- Ni<sub>3</sub>Ti<sub>5</sub> [P4/mmm]: DFT (PBEsol) elastic constant C<sub>33</sub> 175.2 GPa, elastic constant C<sub>44</sub> 73.10 GPa, Hill-averaged Poisson ratio 0.357, longitudinal acoustic velocity (polycrystalline average) 5.956 km/s, v<sub>t</sub> (polycrystal) 2.809 km/s, Θ<sub>D</sub> (elastic) 391.3 K
- Co<sub>6</sub>Ti<sub>4</sub>ScLu [I4/mmm]: DFT (PBEsol) (remark: without LO-TO splitting) maximum zone-center phonon frequency (no LO-TO splitting) 299 cm⁻¹
- ordered BeCd<sub>0.5</sub>Zn<sub>0.5</sub>Te<sub>2</sub> [P3m1]: hybrid DFT (HSE06) calculated band gap E<sub>g</sub> 2.14 eV
- MgGeS<sub>3</sub> [R-3]: TASK CBM effective mass 0.58 m₀
- WRuCu2 [Amm2]: DFT (PBEsol) bulk modulus B 249 GPa
- Zr<sub>2</sub>TiSi<sub>2</sub> [P4/mbm]: DFT (PBEsol) bulk resistivity at room temperature 44.2 uOhm cm
- ordered LiTa<sub>0.5</sub>Nb<sub>2.5</sub>O<sub>8</sub> [P1]: hybrid DFT (HSE06) calculated lowest direct bandgap 4.523 eV
- CdLiCsS<sub>2</sub> [I-4m2]: DFT (r2SCAN) CBM effective mass 0.28 m₀